Simulation summary

* the gas-phase dissociation ZnMe(NHtBu) → ZnMe + NHtBu: r2SCAN-D4//ωB97X-D3(BJ) (remark: not checked against measurements) bond dissociation energy at 0 K 3.18 eV
* gas-phase dissociation MeNH2 → CH3 + NH2, parent molecule: methylamine: ωB97M-V//ωB97X-D3(BJ) (remark: not checked against measurements) bond dissociation energy at 0 K 3.58 eV